Simulation summary

1. the reaction N2H4* + I* → NH2NH* + HI* on Mo(110) precovered with 5.3 I per nm², 1.12 nm² cell: RPBE//rev-vdW-DF2 (remark: not checked against measurements; the layer rearranges into a higher form than its reference, and a lower one may exist) reaction energy at infinite separation of the adsorbed species 0.76 eV
2. reaction Co(Me-amd)2(g) + 2/3 Si3H8(g) → CoSi2(s) + 2 CH3CHNCH3(g) + 2 HCN(g) + 11/3 H2(g), Me-amd: N,N'-dimethylacetamidinate: optB88-vdW//rev-vdW-DF2 (remark: this method missed its lab check, putting depositions too far uphill) E_elec(products) − E_elec(reactants) 1.05 eV, Gibbs free energy change at 200 °C for gaseous reactants and products each at 1 bar -3.10 eV, Gibbs free energy change at 300 °C for gaseous reactants and products each at 1 bar -3.84 eV, Gibbs free energy change at 400 °C for gaseous reactants and products each at 1 bar -4.58 eV
3. O vacancy near the amorphous HfO₂/amorphous SiO₂ interface (model 2), in the amorphous HfO₂, 0.3 Å away from interface 1: hybrid DFT (HSE06) (remark: one site in one model; shallow levels aren't counted; a lower structure may be missing) equilibrium trap charge state with E_F at E_v of a-HfO₂ 2 e, charge state of lowest formation energy at the conduction band minimum of amorphous HfO₂ 0.00 e
4. monoclinic HfO₂, selenium-for-oxygen substitution, uncharged defects at 1×10^20 cm^-3, Se relaxed away from the 3-coordinated O lattice site: PBEsol (partly with r2SCAN force constants) + T-matrix and Boltzmann transport (remark: the same calculation in r2SCAN missed its lab check; the host's anharmonic force constants fit less well than usual) average phonon-defect scattering rate at 1.5 THz 4.1 ns⁻¹, average phonon-defect scattering rate at 2 THz 18 ns⁻¹, average phonon-defect scattering rate at 3 THz 71 ns⁻¹, average phonon-defect scattering rate at 4 THz 74 ns⁻¹, average phonon-defect scattering rate at 6 THz 120 ns⁻¹, average phonon-defect scattering rate at 8 THz 130 ns⁻¹
5. amorphous In-Ga-Zn oxide (In:Ga:Zn = 1:1:4), Zn atom (bonded to 4 O; 3.61 Å from the defect) at interstitial H (charge +1; as a hydroxyl; nearest metals Zn at 2.4 Å, Zn at 2.4 Å, Zn at 2.4 Å, Zn at 2.6 Å and In at 2.7 Å): LAK on r2SCAN geometries (remark: such values missed their lab check; a learned potential made the glass; includes a lasting rearrangement of the glass) ⁶⁷Zn C_Q 22.1 MHz
6. gaseous PdCp, name: (cyclopentadienyl)palladium: G0W0@ωB97X-D3(BJ)//ωB97X-D3(BJ) (remark: not checked against measurements; a structure keeps a stray imaginary mode) electron binding energy of occupied level 13, numbered downward from the highest with degenerate levels taken together 13.1 eV, electron binding energy of occupied level 14, numbered downward from the highest with degenerate levels taken together 13.4 eV, electron binding energy of occupied level 15, numbered downward from the highest with degenerate levels taken together 13.7 eV, electron binding energy of occupied level 16, numbered downward from the highest with degenerate levels taken together 17.3 eV, electron binding energy of occupied level 17, numbered downward from the highest with degenerate levels taken together 17.7 eV, electron binding energy of occupied level 18, numbered downward from the highest with degenerate levels taken together 22.2 eV
7. gaseous IrF(CO)3, name: tricarbonylfluoroiridium: binary-encounter-Bethe (BEB) theory on G0W0 levels//ωB97X-D3(BJ) (remark: not checked against measurements) total cross section for ionization by electron impact at 70 eV 15.8 Å², total cross section for ionization by electron impact at 100 eV 16.1 Å², total cross section for ionization by electron impact at 200 eV 13.7 Å², total cross section for ionization by electron impact at 500 eV 8.58 Å², total cross section for ionization by electron impact at 1000 eV 5.34 Å²
8. Sn substituting for Al at the Σ5 (310)[001] symmetric tilt grain boundary in θ-CuAl2, boundary loaded with 2.2 solute atoms per nm²: r2SCAN + Landauer transport (remark: this method missed its lab check on pure metals' clean boundaries; may include another fault beside the boundary; may not be converged) added area-specific resistance vs. the undoped boundary 0.042 fΩ m², RA product 0.544 fΩ m², electron reflection coefficient R (mean) 33.5 %, Landauer–Büttiker conductance per unit area 0.6153 ×10¹⁵ S/m²
9. ScAl7N8 (space group Cm), Bi on Al's site, an ordered alloy, on the 2a site with 4 N neighbours at a mean 1.91 Å: DFT (r2SCAN) Bi local moment for q = -1 (PAW sphere) 0.27 μ_B
10. Ru₂Al₃ (space group I4/mmm), vacancy-mediated lithium diffusion, substitutional on the Al site, paired with V_Al: RPBE on r2SCAN geometries (remark: not checked against measurements) vacancy–solute binding energy, positive for attraction -0.07 eV
11. clean (101̄0) surface of AlN, reaction Hf(NMe2)4 → Hf(NMe2)3* + NMe2* (dissociative adsorption), surface supercell of 0.93 nm²: HSE06-D3(BJ)//r2SCAN+rVV10 (remark: r2SCAN+rVV10 missed its lab check on barriers; a barrierless path may exist; a higher saddle may lie on the way; a lower path may exist; crowded by its periodic images; the saddle covers only a later part of the step; the saddle covers only part of the step) reverse barrier 0.19 eV
12. reaction IrCp(CO)2* → Ir(CO)2* + (Cp)* on Ir(211) precovered with 7.7 O per nm², A = 1.82 nm²: RPBE//rev-vdW-DF2 (remark: the barrier may be too high, as the path starts above the reactants' lowest state; no saddle was found on the path; the clean surface's value is doubtful) gas-referenced peak energy of the proposed pathway relative to that on the bare surface 3.97 eV
13. threefold-coordinated Si atom with one dangling bond and three Si neighbours, near the interface between HfO₂ and Si(001), 0.7 Å into the Si from interface 2, the lower (001) face of Si against HfO2, total charge 0, reaction: Si-H + NH3 → Si-NH2 + H2: RPBE (remark: one path at one site in one model; an end point may not be fully relaxed; more than one step, with one saddle converged; not checked against measurements) transition-state energy E_TS referenced to the isolated neutral passivated dangling bond and NH₃(g) 1.37 eV
14. abstraction reaction CH₃ + Ir(Me-amd)(CO)₂ → CH₄ + Ir(CH₃NC(CH₂)NCH₃)(CO)₂ (gas phase), Me-amd: N,N'-dimethylacetamidinate: transition-state theory with Eckart tunneling on ωB97M-V//ωB97X-D3(BJ) (remark: not checked against measurements) common logarithm of the limiting high-pressure reaction probability per collision at 100 °C -9.3, common logarithm of the limiting high-pressure reaction probability per collision at 200 °C -8.4, common logarithm of the limiting high-pressure reaction probability per collision at 300 °C -7.8, common logarithm of the limiting high-pressure reaction probability per collision at 400 °C -7.2
15. initially bare GaN(10-10), after replacing 2 N by 3 O at 1.0 places per nm², reaction 2 N(surface) + 3/2 O2(g) → 3 O(surface) + N2(g), cell area 0.99 nm²: RPBE//r2SCAN+rVV10 (remark: not checked against measurements) average reaction energy from zero to this coverage -8.17 eV
16. Ru(cyclo[CCHCHCHCH])Cp adsorbed on Al/Ru-terminated RuAl(110): r2SCAN+rVV10//rev-vdW-DF2 (remark: the same calculation in rev-vdW-DF2 missed its lab check; an adsorbate's ring lies on the surface, and has nearly left its metal; the slab's lower magnetic state isn't used) formation energy w.r.t. Ru(s) + CH₄(g) + H₂(g) 10.99 eV